{"formula": "low-density a-InGaZnO₄ (ρ = 4.75 g/cm³)", "case": "Zn atom (with a share of the trapped electrons; neighbours O at 1.87 and 1.93 Å; nearest metal In at 2.57 Å; 2.35 Å from the defect) at an O vacancy (charge 0; the missing O was bonded to 1 In, 1 Ga and 2 Zn; nearest metals Zn at 2.1 Å, Ga at 2.2 Å, In at 2.3 Å, Zn at 2.4 Å and Zn at 3.0 Å)", "xc": "r²SCAN", "remark": "such values missed their lab check; a learned potential made the glass", "quadrupole coupling C_Q of ⁶⁷Zn [MHz]": 46.5, "field-gradient asymmetry η": 0.49}